Simulation summary

formula  symmetry  functional  result
hexagonal AlCrVC  P6$_3$mc  r2SCAN  abs(C$_Q$) for Cr 3.07 MHz; maximum chromium nuclear quadrupole resonance (NQR) frequency 1.66 MHz; main component V$_{zz}$ of the EFG tensor at Al -3.37 ×10²¹ V/m²; (V$_{xx}$ − V$_{yy}$)/V$_{zz}$ at the Al site 0.07; abs(C$_Q$) for Al 11.9 MHz; maximum aluminum nuclear quadrupole resonance (NQR) frequency 3.58 MHz
Rb4CrSe4  P42/nmc  r2SCAN+rVV10  average Bader volume of Rb 30.5 Å³; average Bader volume of Cr 11.4 Å³; average Bader volume of Se 45.4 Å³
SrAu2Sn3  C2/m  r2SCAN  Im ε$_{inter}$ at ħω = 3 eV 14; Im ε$_{inter}$ at ħω = 5 eV 4.8
Ag2Pd3O8  C2/m  r2SCAN  average Bader volume of Ag 16.9 Å³; average Bader volume of Pd 11.1 Å³; average Bader volume of O 11.8 Å³